Calculated properties

When an isolated pair of neutral Na and Zn atoms (lowest electronic state found, relative to the separate atoms) is calculated with scalar-relativistic r2SCAN (remark: not checked against measurements), the interaction energy at a separation of 0.15 Å is 11039.1 eV, the interaction energy at a separation of 0.2 Å is 6323.5 eV, the interaction energy at a separation of 0.25 Å is 4040.6 eV, the interaction energy at a separation of 0.3 Å is 2655.1 eV, the interaction energy at a separation of 0.35 Å is 1789.0 eV and the interaction energy at a separation of 0.4 Å is 1245.4 eV.
When one triplet O2 molecule in amorphous SiO2 of low density (at one cell's lowest site, centred 3.03 Å from the nearest atom of the undisturbed glass, closest contact O to O 3.07 Å) is calculated with r2SCAN on r2SCAN+rVV10 geometries (remark: not checked against measurements; the glass is a bond-switching model; the search can miss sites where the gas takes an electron or reacts), the incorporation energy relative to the isolated gas species (negative if bound) is -0.11 eV.
When CH3C(C)CH2 adsorbed on Al/Ni-terminated NiAl(110) is calculated with rev-vdW-DF2, the net QTAIM charge on the adsorbate is -1.34 e, the ΔΦ upon adsorption (1 adsorbate per 0.94 nm²) is -0.68 eV and the highest unscaled harmonic adsorbate frequency ω_max is 3061 cm-1.
We ran transition-state theory on optB88-vdW//r2SCAN+rVV10 on the reaction C2F3O2* + H2 → CF3COOH + H* at a full inhibitor layer of CF3COOH (bound by CF3COOH + OH* → C2O2F3* + H2O; 3.6 per nm²) on amorphous Al2O3 with 7.2 OH/nm² (1.11 nm² cell, gas at 10 Pa) (remark: r2SCAN+rVV10 missed its lab check on layers' densities and losses; one patch of a glass that a learned potential made; the loss may only thin the layer; the slab has a lower form) and found that its log₁₀ of the net reaction rate per surface site (s⁻¹) at 150 °C, side reactions ignored is -20.1, its log₁₀ of the net reaction rate per surface site (s⁻¹) at 250 °C, side reactions ignored is -15.7, its log₁₀ of the net reaction rate per surface site (s⁻¹) at 350 °C, side reactions ignored is -12.7 and its log₁₀ of the net reaction rate per surface site (s⁻¹) at 450 °C, side reactions ignored is -10.6.
We ran transition-state theory with Eckart tunneling on PBE0-D3(BJ)//ωB97X-D3(BJ) on the gas-phase silylation Cu(hfac)(vtms) + SiH4 → Cu(SiH3)(vtms) + Hhfac (Hhfac: hexafluoroacetylacetone (enol), hfac: hexafluoroacetylacetonate, vtms: vinyltrimethylsilane, SiC5H12) (remark: not checked against measurements) and found that its log10 rate constant (cm3 molecule-1 s-1, 100 °C, high-P limit) is -29.8, its log10 rate constant (cm3 molecule-1 s-1, 200 °C, high-P limit) is -26.2, its log10 rate constant (cm3 molecule-1 s-1, 300 °C, high-P limit) is -23.8 and its log10 rate constant (cm3 molecule-1 s-1, 400 °C, high-P limit) is -22.2.
We ran HSE06 ΔSCF on r2SCAN+rVV10 geometries on a C atom (in C2H4O2; bonded to 3 H and C) of reacted acetic acid (inserted into a surface Si-Si bond) on dimerized Si(100) (2×1) fully covered by NH2/H pairs, one per dimer, with the NH2 groups in line along one side of the row (coverage 0.85 per nm²) (remark: other products may be lower) and found that its C 1s BE (vs. E_vac of the adsorbate-free surface, one-point calibration to experiment) is 289.33 eV.
We ran r2SCAN on HSE06 geometries on Sn_In-Vac_Zn in indium gallium zinc oxide InGaZnO4 (space group P2/m, monoclinic) (Ga and Zn ordered in rows, charge 0, spin 1/2, on the In site with 6 O at a mean 2.19 Å, about C1 symmetry, nucleus: Sn with 6 O at 2.02 to 2.15 Å, part of the defect, 4.66 Å from the atom with the most spin) (remark: this charge is never the stable one; the isotropic part lacks core polarization) and found that its isotropic component of the tin-119 hyperfine tensor is 29.0 MHz and its ¹¹⁹Sn dipolar hyperfine coupling T (A∥ = a_iso + 2T) is -0.64 MHz.
We ran harmonic transition-state theory on optB88-vdW//rev-vdW-DF2 on the reaction CH3N* → CH3* + N* on Ru(0001) (remark: the same calculation in rev-vdW-DF2 missed its lab check on barriers) and found that its log10 k_fwd (s⁻¹) at 200 °C is -1.8, its log10 k_fwd (s⁻¹) at 300 °C is 0.9, its log10 k_fwd (s⁻¹) at 400 °C is 2.8 and its log10 of the reverse reaction rate per site in s⁻¹ at unit coverages and 300 °C is -1.2.
We ran HSE06 (partly with r2SCAN force constants) + T-matrix and Boltzmann transport on Co on C's site in 4H-SiC (space group P63mc) (4H polytype, quasi-cubic (k) C site, charge -1, Co relaxed off the site, like an interstitial beside a vacancy, no free-carrier scattering, 1e20 defects/cm³, averaged over directions) (remark: the same calculation in r2SCAN missed its lab check on dopants that give free carriers; the defect's scattering is probably a little low; from a small supercell, whose images affect the defect strongly) and found that its k_L (T = 300 K, boundary scattering length 20 nm) is 21.6 W/mK, its k_L (T = 300 K, boundary scattering length 100 nm) is 39.8 W/mK and its k_L (T = 300 K, boundary scattering length 1000 nm) is 66.4 W/mK.
When the second intermediate in the aqueous cleavage of the Ge-Si bond of Ge(SiH3)(OH)2-SiH3 (a cluster model of SiGe) by HF with H3O⁺ (3 further explicit waters, etchant at 1 mol/L, its parts already together, associative path; at this point: with the bond broken and a new group on the center) is calculated with ωB97M-V/SMD//B3LYP-D4, the Ge(central)–Si(leaving) Wiberg index is 0.04, the IAO-derived charge of the germanium center is 1.35 e, the net atomic charge of the leaving Si from IAO population analysis is -0.24 e and the Wiberg bond order (WBO) of the new germanium–fluorine bond is 0.63.
When the gas-phase reaction CH3N(CH3)CH2C(CH3)O → CH3N(CH2)CH3 + CH3CO is calculated with r2SCAN-D4//PBE0-D3(BJ) (remark: not checked against measurements), the molar enthalpy of reaction at 298 K is 282.2 kJ mol⁻¹.
We ran LAK on r2SCAN geometries on an H atom (neighbours Zn at 1.85 Å (which has 4 O), Zn at 1.86 Å (4 O); nearest O at 2.37 and 2.47 Å) with the most spin in its sphere at interstitial H (charge 0; as H on metal; nearest metals Zn at 1.9 Å, Zn at 1.9 Å, Zn at 2.8 Å, Ga at 2.9 Å and Ga at 3.4 Å) in amorphous GaZnO_x (Ga/Zn = 1/2) (remark: a learned potential made the glass; the structure isn't a minimum in HSE06; this form is never the stable one in HSE06) and found that its integrated s spin density within the atom's PAW sphere is 0.236 electrons.